Simulation summary

Formula, Space group, Method, Incompressibility [GPa]
ScTaP, Pnma, DFT (r2SCAN), 158
Sr2In2Sn3, C2/m, DFT (r2SCAN), 40
ordered ScSe0.5S0.5, R3m, DFT (r2SCAN), 97
Na2Y3(TeO3)4Cl3, C2/c, DFT (r2SCAN), 51
Ta2Si, I4/mcm, DFT (r2SCAN), 229
In2SiS3, P-1, r²SCAN+rVV10, 18
LaZn4, Cmcm, DFT (r2SCAN), 75
MoNiAs, P-62m, DFT (r2SCAN), 224
SrEr2O4, Pnma, DFT (r2SCAN), 131
SrCa2Sn9, P4/mmm, DFT (r2SCAN), 48
C5H3CdN5O2, P2_1/c, r²SCAN+rVV10, 17
SrMg2V2O8, I4_1cd, DFT (r2SCAN), 91
C10H12Cl2N2Si, C2/c, r²SCAN+rVV10, 13
AgIn4SnS8, R3m, DFT (r2SCAN), 68
YZrNi2, P2_1/m, DFT (r2SCAN), 106
La6Mg23N, Fm-3m, DFT (r2SCAN), 41